Simulation summary

AuBiO2 in C2/m by DFT-PBEsol → electron effective mass m* 0.27 m₀